Calculated properties

formula & symmetry & functional & result \\
\hline
tetragonal Mg2Au3Bi & P4/mmm & LDA & N(E) within ~0.2 eV of EF 0.361 states/eV per atom \\
cubic MgLaAgIn & F-43m & r2SCAN & N(E) within ~0.2 eV of EF 0.409 states/eV per atom; mean Fermi speed 6.720 10⁵ m/s \\